Task: estimate the r²SCAN+rVV10 result for a surface Mo atom (bonded to O and 10 Mo, and to O of the adsorbate; 1.1 Å below the adsorbate-free surface's top heavy atom) beside the adsorbed product of the step H2O → OH* + H* (H2O dissociates at a bond to H) on p(2×1)-O/Mo(110) (0.5 ML, threefold hollow) (adsorbate coverage of 0.89 per nm²) (remark: the product may have lower forms).
Answer: Mo–O bond length 2.06 Å, shortest Mo–Mo bond 2.60 Å, longest Mo–Mo bond length 3.24 Å and surface–adsorbate Mo–O bond length 2.22 Å